[rev-vdW-DF2//r2SCAN+rVV10] hydroxylated α-cristobalite SiO2(101) (4.9 OH/nm², single silanols), etch step (*O)3SnF + HCl(g) → (*O)2SnClF···*OH (HCl adding across the Sn-O back bond; Sn in place of the reacting Si atom), 1.63 nm² cell (remark: not checked against measurements): binding energy of the reactant to the surface (negative if bound) = -0.47 eV, reaction energy from separated reactants to product = -0.96 eV, reaction energy from separated reactants to product at the most favorable site found = -1.13 eV